First-principles data

| Compound | Space group | System | Functional | Remark | Result |
|---|---|---|---|---|---|
| 4H-CSi | P6₃mc | B-for-C substitution (BC), C(k) site, total magnetization 2 μ_B (q = +1) and 1 μ_B (q = 0) | r2SCAN | one charge would lose its carrier to a band | mass-weighted displacement ΔQ between charge states +1 and 0 0.58 amu^½ Å; largest atomic displacement between the +1 and 0 charge states 0.05 Å |
| amorphous oxide with a metal composition of In:Ga:Zn = 5:1:3 | - | Zn atom (bonded to 4 O at 1.91 to 2.03 Å), defect-free, melt-quenched sample 4 | LAK on r2SCAN geometries | such values missed their lab check; a learned potential made the glass | ⁶⁷Zn quadrupolar coupling constant C_Q -17.8 MHz |
| an N vacancy near the interface of Si3N4 on the polar faces of GaN | - | 3.9 Å into the GaN from interface 1, the Ga face, (0001), of GaN against Si3N4, at a site bonded to 4 Ga | TASK | one site in one model; the same calculation in HSE06 missed its lab check | effective correlation energy U for defect charge q = +2 -0.17 eV; effective correlation energy U for defect charge q = +1 2.51 eV; effective correlation energy U for defect charge q = 0 0.31 eV |
| bare Mo(110) versus α-cristobalite SiO2(101) with 4.9 Si-H per nm² | - | initial uptake of MoCl5 after the inhibitor aniline (100 Pa; a layer with a one-molecule gap in each cell wherever it stays), p_precursor = 10 Pa | transition-state theory on rev-vdW-DF2//r2SCAN+rVV10 (no better than guessing on published processes) | this method missed its lab check on sticking probabilities; first steps on ideal surfaces, not a film's selectivity; the limits are for a further step that takes 1 s or no time; this approach missed its lab check on selectivity; uptake on Mo(110) may be too high | lower limit of log10 of the uptake rate on Mo(110) over that on H-terminated cristobalite (250 °C) 10; lower limit of log10 of the uptake rate on Mo(110) over that on H-terminated cristobalite (400 °C) 8.8; lower limit of log10 of the uptake rate on Mo(110) over that on H-terminated cristobalite (550 °C) 8; upper limit of log10 of the uptake rate on Mo(110) over that on H-terminated cristobalite (250 °C) 14.5; upper limit of log10 of the uptake rate on Mo(110) over that on H-terminated cristobalite (400 °C) 12.3; upper limit of log10 of the uptake rate on Mo(110) over that on H-terminated cristobalite (550 °C) 10.9 |
| the transition state of the gas-phase protolysis Si(CH3)3(N(CH3)2) + HCOOH → Si(CH3)3(OCHO) + HN(CH3)2 | - | singlet path | ωB97X-D3(BJ) | - | Si-N distance (breaking bond) 2.08 Å; Mayer bond order (MBO) of the Si–N bond being broken 0.58; H-O distance (breaking bond) 1.77 Å; Mayer bond order (MBO) of the H–O bond being broken 0.15; r_Si–O (forming bond) 1.90 Å; Mayer bond order of the forming Si-O bond 0.65 |
| H₂ on CH₂CHCH₂/Mo(110) at a precoverage of 1.8 CH₂CHCH₂/nm² | - | in-plane cell area 1.12 nm² | r2SCAN+rVV10//rev-vdW-DF2 | the same calculation in rev-vdW-DF2 missed its lab check on clean surfaces | energy of adsorption (negative = exothermic) -0.49 eV |
| amorphous InGaZnO4 (cooled at 3 K/ps) | - | O atom (bonded to 1 In and 2 Zn; 2.58 Å from the defect) at an O vacancy (charge 0; the missing O was bonded to 1 In, 1 Ga and 2 Zn; nearest metals Ga at 1.7 Å, Zn at 1.7 Å, In at 2.6 Å, Zn at 2.8 Å and Ga at 3.7 Å) | r2SCAN | not checked against measurements; a learned potential made the glass; with the core hole its sign may differ | initial-state contribution to the O 1s binding energy shift from the average over O atoms in the defect-free film -0.15 eV; initial-state ΔBE(O 1s) vs. the same atom without the defect 0.11 eV |
| freestanding (001)-oriented ZrO₂ thin film 6 cation layers thick, cut from the ferroelectric orthorhombic Pca2_1 phase | - | polar c axis, 1 O²⁻ moved from the negative face to the positive face per 1×2 surface supercell of 53 Å² | r2SCAN+rVV10 | not checked against measurements | surface stress along the 5.06 Å cell edge (tensile positive) 1.14 N/m; transverse surface stress (90° to the 5.06 Å cell axis, tensile > 0) 1.01 N/m; absolute shear surface stress along the 5.06 Å lattice vector 0.02 N/m |
| Ti-doped polar orthorhombic ZrO₂ (Pca2₁) with Ti on 18.8% of cation sites | - | cell relaxed to zero stress, single Zr₂₆Ti₆O₆₄ SQS, all units switched together via the tetragonal structure | LDA | not checked against measurements | ferroelectric switching barrier 35.0 meV per formula unit; ΔE(reversed − initial), same dopant site occupancy -1.3 meV per formula unit; Ps = ΔP/2 along the c axis 57.7 μC cm⁻² |
| Ru(0001) (clean surface) | - | reaction [C2H3O2]* + HfCp(NMe2)3 → NMe2* + [C2H3O2]Hf(C5H5)(NMe2)2* (HfCp(NMe2)3 = (cyclopentadienyl)tris(dimethylamido)hafnium) at a full inhibitor layer of acetic acid (bound by AcOH → C2H3O2* + ½ H2; 7.6 per nm²), A = 1.57 nm² per cell | optB88-vdW//r2SCAN+rVV10 | not checked against measurements; from a constrained structure, not a true saddle | TS energy relative to separated reactants 5.45 eV; ETS − EIS, with the adsorbed state as initial state (IS) 6.23 eV |
| diamond cubic Si | - | lattice vacancy neighboring a substitutional Sb atom (VSi–SbSi), charge -2, spin 1/2, about D3d symmetry, nucleus: Sb with 6 Si at 2.82 to 2.83 Å, part of the defect, 2.82 Å from the atom with the most spin | HSE06 | probably depends on the cell's size; sensitive to the k-mesh | ¹²¹Sb nuclear quadrupole coupling constant -150 MHz; η_EFG 0.00; Voronoi spin population of the atom 0.071 electrons; integrated s spin density inside the atomic PAW sphere 0.118 electrons; p-orbital spin population in the atom's PAW sphere -0.017 electrons |
| W | Im-3m | W-site Sc at the energy barrier top for 1/2[11-1] shear on (112) | r2SCAN | - | Bader charge of Sc at the site nearest the fault plane 1.40 e; nearest-neighbor distance of Sc on the site nearest the fault plane 2.766 Å; Q_Bader(Sc), far from the fault 1.40 e; shortest interatomic distance to Sc at a site far from the fault 2.787 Å; relaxation volume far from the fault 2.4 Å^3 |